- BaIr2GaSn(1 0 0) surface in P4/nmm, no. 129, 6.6 Å film: PBEsol electronic density of states near the Fermi level (within about 0.2 eV) 0.605 states/eV per atom